Simulation summary

formula & symmetry & theory & result \\
\hline
La8O5N3 & R-3m & r2SCAN meta-GGA & minimum La–N interatomic distance 2.58 angstrom; minimum La–O interatomic distance 2.60 angstrom \\
Sn4Ag3PtBa2 & P-4m2 & r2SCAN meta-GGA & ħω_p (intraband, unscreened) 4.73 eV; minimum unscreened ħω_p over polarizations 2.29 eV; ħω of the lowest plasmon 10.99 eV; plasmonic figure of merit −ε′/ε″ at 633 nm 0.58; solar-weighted absorptance of an optically thick sample 39 %; visible light transmittance of a 10 nm film 43 % \\
C14H13N3O2S & P-1 & r2SCAN + SOC & spin-splitting energy ΔE (VB) 0.00 meV; spin-splitting parameter α of the valence band 0.00 eV Å; spin-splitting energy ΔE (CB) 0.00 meV; spin-splitting coefficient α for conduction electrons 0.00 eV Å \\
C4H12BKO12Sr & P1 & r2SCAN+rVV10 shifted to the HSE06 gap & refractive index at 589 nm in a direction 21° from the b axis 1.53; index of refraction at 589 nm along a principal axis tilted 34° from a 1.58; refractive index at 589 nm nearly normal to the ab plane 1.62 \\